DFT results

[r2SCAN + T-matrix and Boltzmann transport] β-Si3N4 (P63/m, #176), Pt incorporated on the Si sublattice, charge -4, Pt relaxed off the site, no free-carrier scattering, 1e20 defects/cm³ (remark: this method missed its lab check on dopants that give free carriers; this method makes the pure crystal's conductivity far too high): average defect scattering rate of 2 THz phonons from mass contrast alone = 7.8 ns⁻¹, average defect scattering rate of 3 THz phonons from mass contrast alone = 110 ns⁻¹, average defect scattering rate of 4 THz phonons from mass contrast alone = 440 ns⁻¹, average defect scattering rate of 6 THz phonons from mass contrast alone = 140 ns⁻¹, average defect scattering rate of 8 THz phonons from mass contrast alone = 83 ns⁻¹, average defect scattering rate of 12 THz phonons from mass contrast alone = 71 ns⁻¹
[ωB97M-V without VV10//ωB97X-D3(BJ)] gaseous RuI(CO)2, name: dicarbonyliodoruthenium: electric dipole moment = 2.57 D
[HSE06 on r2SCAN+rVV10 geometries] polar orthorhombic (Pca21) Hf0.5Zr0.5O2 with Ti on 12.5% of the cation sites, stress-free, one quasi-random Hf14Zr14Ti4O64 cell, lowest unconstrained path found for polarization reversal in 32 formula units (remark: the saddle is unconfirmed): calculated energy band gap (at the transition state) = 4.93 eV
[r2SCAN+rVV10] W2 cluster adsorbed on clean alpha-MoO3(010), lowest form found, unreacted with the surface (remark: this method missed its lab check; a much lower form may have been missed): E_form per atom (vs. bulk metal) = 1.49 eV, binding energy per atom relative to free atoms (positive = bound) = 6.86 eV
[r2SCAN+rVV10] pristine W(110), reaction HfCp(NMe2)3 → C11H22HfN3* + H* (by C-H scission; HfCp(NMe2)3 = (cyclopentadienyl)tris(dimethylamido)hafnium) at a full inhibitor layer of trimethylamine (bound by NMe3 → C3H8N* + ½ H2; 3.4 per nm²), 1.48 nm² cell (remark: not checked against measurements; a product has no bond to the surface, and might desorb; the inhibitors move aside, over an unknown barrier): energy of the adsorbed products relative to the separated reactants = 0.59 eV
[optB88-vdW//rev-vdW-DF2] Cl atom transfer from adsorbed Al(C2H5)Cl to the Al-terminated RuAl(100) surface, leaving Al(C2H5)* (remark: the same calculation in rev-vdW-DF2 missed its lab check): intrinsic activation energy of the surface step, from the adsorbed reactant = 0.55 eV
[r2SCAN meta-GGA] amorphous InGaZnO_x (In/Ga/Zn molar ratio 4/2/3), Zn atom (bonded to 4 O; 2.56 Å from the defect) at interstitial H (charge +1; as a hydroxyl; nearest metals Zn at 2.2 Å, Zn at 2.6 Å, In at 2.6 Å, In at 2.7 Å and In at 2.8 Å) (remark: such values missed their lab check; a learned potential made the glass): electric quadrupole interaction constant C_Q(⁶⁷Zn) = 19.4 MHz, EFG tensor asymmetry = 0.88
[ωB97M-V//r2SCAN+rVV10] HfCp(NMe2)3 adsorbed on hydroxylated monoclinic HfO2(-111), with 2.3 terminal OH and 2.3 bridging OH per nm², coverage 0.76 per nm², intact (remark: not checked against measurements): E_slab+ads − E_slab − E_ads,free = -1.54 eV
[LAK on r2SCAN geometries] amorphous In-Ga oxide (In:Ga = 3:1), O atom (bonded to 2 In and 1 Ga; 3.09 Å from the defect) at interstitial H (charge -1; as H on metal; nearest metals Ga at 1.5 Å, Ga at 3.0 Å, In at 3.0 Å, Ga at 3.1 Å and Ga at 3.2 Å) (remark: such values missed their lab check; a learned potential made the glass; usually not the lowest form at this charge): electric quadrupole coupling constant C_Q of the O-17 nucleus = 4.64 MHz
[ωB97M-V//ωB97X-D3(BJ)] gaseous Cu(OH)(dmap), name: (1-dimethylamino-2-propoxo)(hydroxo)copper: O 2p component of the MO emptied upon vertical ionization = 73 %, Cu 3d component of the MO emptied upon vertical ionization = 10 %, H 1s component of the MO emptied upon vertical ionization = 9 %, C 2p component of the MO emptied upon vertical ionization = 5 %, root-mean-square radius of the orbital emptied on vertical ionisation = 1.4 angstrom
[HSE06 on r2SCAN geometries] a-InGaO (In:Ga = 1:5), O atom (neighbours Ga at 1.86 Å (which has 5 O), Ga at 1.87 Å (4 O), Ga at 1.90 Å (5 O); 3.82 Å from the defect) at an O vacancy (charge 0; the missing O was bonded to 3 Ga; nearest metals Ga at 1.5 Å, Ga at 1.8 Å, Ga at 2.1 Å, Ga at 3.2 Å and Ga at 3.5 Å) (remark: such values missed their lab check; a learned potential made the glass): electric quadrupole coupling constant C_Q of the O-17 nucleus = 5.28 MHz, EFG tensor asymmetry = 0.52
[HSE06 hybrid DFT] oxygen interstitial (O_i) in amorphous InGaZnO4, at a site where it rests at charge 0 as a peroxide ion, with O bonded to In at 2.15 Å, Ga at 2.20 Å, In at 2.30 Å, and O bonded to Ga at 1.95 Å, Zn at 2.13 Å, Fermi level at the conduction band minimum, against ½O2 (remark: a learned potential made the glass; not checked against measurements, and a related check on crystals missed; one site in one model; includes a lasting rearrangement of the glass): charged-state formation energy (q = -2) = -0.52 eV
[r2SCAN+rVV10] Mn2(CO)10 on clean Cu(111), coverage 0.67 per nm², intact (remark: at best metastable, as a reacted form is lower in r2SCAN+rVV10): net charge of the adsorbed species by Bader partitioning = -0.09 e, adsorbate-induced work function change = -0.25 eV
[r2SCAN+rVV10] a-SiO2 with an OH site density of 4.1 sites/nm², tricarbonyl(cycloheptatriene)molybdenum adsorbed on a full inhibitor layer of butylphosphonic acid (bound by BuPO3H2 + OH* → PC4H10O3* + H2O; 3.4 per nm²), less one molecule per cell,, 1.45 nm² cell (remark: not checked against measurements; one patch of a glass that a learned potential made; the slab has a lower form): ΔE_ads for the molecularly adsorbed state (negative = stable) = -0.64 eV
[harmonic transition-state theory on RPBE//rev-vdW-DF2] AlHCl(ads) → AlCl(ads) + H(ads) on CoAl(110) with mixed Al/Co termination: base-10 logarithm of the per-site reverse rate constant in s⁻¹ at 300 °C and unit coverages = 11.7
[r2SCAN meta-GGA] amorphous In-Zn oxide (In:Zn = 1:3), Zn atom (neighbours O at 1.93, 1.96, 2.16 and 2.30 Å; H at 1.63 Å; nearest metal Zn at 2.55 Å; 1.63 Å from the defect) at interstitial H (charge -1; as H on metal; nearest metals Zn at 1.6 Å, Zn at 1.8 Å, Zn at 1.8 Å, Zn at 2.5 Å and Zn at 3.3 Å) (remark: not checked against measurements; a learned potential made the glass; usually not the lowest form at this charge; without the cell's charged background, about 0.2 eV higher per unit of positive charge; with the core hole its sign may differ): initial-state chemical shift of the Zn 1s binding energy from its mean in the defect-free film = 0.43 eV, initial-state chemical shift of the Zn 1s XPS binding energy from the same atom's defect-free value = 0.15 eV
[PBE0-D3(BJ) on a saddle from the learned potential OrbMol-v2] gas-phase H2 activation by NiCl2 through oxidative addition to yield NiH2Cl2 (remark: not checked against measurements; DFT didn't confirm this saddle): transition-state electronic energy relative to the separated reactants (quintet path, step 1 of 2) = 492.4 kJ/mol, transition-state electronic energy relative to the separated reactants (quintet path, step 2 of 2) = 388.5 kJ/mol
[r2SCAN ΔSCF on r2SCAN+rVV10 geometries] hydroxyl-covered wurtzite-type ZnO(0001) bearing 5.6 bridge-bonded OH groups per square nanometer, surface Zn atom (bonded to 3 O, and to Cl of the adsorbate; 1.3 Å below the adsorbate-free surface's top heavy atom; one of 2 alike) beside the adsorbed product of the step O-H* + HfCl4 → O-HfCl3* + HCl, coverage 0.92 per nm² (remark: its lab check passed, but had no case like this; the slab has an unscreened polarization field; the slab's own field lowers the top's lines by roughly 0.2 eV against the substrate's; its calibration, in a metal, may not carry over; the product may have lower forms): Zn 2p3/2 XPS peak position on a binding-energy scale zeroed at the adsorbate-free surface's vacuum level and calibrated with one measured line = 1024.37 eV
[LAK on r2SCAN geometries] amorphous InGaZnO_x (In/Ga/Zn molar ratio 2/1/3), Zn atom (bonded to 5 O; to 6 O without the defect; 2.53 Å from the defect) at an O vacancy (charge +2; the missing O was bonded to 1 In, 1 Ga and 2 Zn; nearest metals Zn at 1.8 Å, In at 2.1 Å, Zn at 2.5 Å, Ga at 2.7 Å and Zn at 3.1 Å) (remark: such values missed their lab check; a learned potential made the glass; includes a lasting rearrangement of the glass): electric quadrupole interaction constant C_Q(⁶⁷Zn) = -14.8 MHz
[HSE06 on r2SCAN geometries] amorphous Ga-Zn oxide (Ga:Zn = 5:1), O atom (bonded to 3 Ga; 3.40 Å from the defect) at interstitial H (charge -1; as H on metal; nearest metals Ga at 1.5 Å, Ga at 2.0 Å, Ga at 3.2 Å, Zn at 3.3 Å and Ga at 3.6 Å) (remark: such values missed their lab check; a learned potential made the glass; usually not the lowest form at this charge; includes a lasting rearrangement of the glass): electric quadrupole coupling constant C_Q of the O-17 nucleus = 4.09 MHz
[TASK on r2SCAN geometries] SiGe (F-43m) with Bi on 3.7% of the Ge sites (8.7×10²⁰ cm⁻³), ordered alloy, periodic array of neutral dopants, at the undoped r2SCAN lattice, no spin-orbit coupling (remark: not checked against measurements): Fermi energy measured from the bottom of the conduction band in the dopant-free host with as many added electrons and a uniform neutralizing background = 0.263 eV
[ωB97M-V//ωB97X-D3(BJ)] gaseous HfCl2Br2, name: dibromodichlorohafnium: Br 4p component of the MO emptied upon vertical ionization = 93 %, Cl 3p component of the MO emptied upon vertical ionization = 6 %, root-mean-square radius of the orbital emptied on vertical ionisation = 2.4 angstrom
[LAK + Landauer transport] Zn substituting for Ti at the (011) twin boundary in C54 TiSi2, 0.88 solute atoms per nm², with a the shortest axis and c the longest (remark: the same calculation in r2SCAN missed its lab check on pure metals' clean boundaries; may not be converged): RA_doped − RA_clean = 0.377 fΩ m², area-specific resistance = 1.19 fΩ m², average reflection probability R = 42.3 %, Landauer conductance divided by cross-sectional area = 0.3551 ×10¹⁵ S/m²
[harmonic transition-state theory on RPBE//rev-vdW-DF2] dissociation of adsorbed HCl into adsorbed Cl and H on Ir(111) with 5.8 preadsorbed CO per nm², 1.03 nm² cell (remark: any barrier to entering the layer is left out): log10 of the reactive sticking probability at 300 °C, assuming no blocking by the layer = -5.9